Computed values

PET-MAD-S 1.6 (machine-learned potential) predicts that Cd3ZnSe4 in Pm has a V/N of 27.2 Å^3/atom.
r2SCAN+rVV10 predicts that the indium gallium arsenide InGa2As3 in #156 has a V/N of 24.4 Å^3/atom.
PBEsol+U predicts that a 2D sheet of manganese bromide MnBr2 has an E_vac − E_CBM of 3.19 eV.
PBE gives SnSi2CGe2 in #8 a V/N of 19.3 Å^3/atom.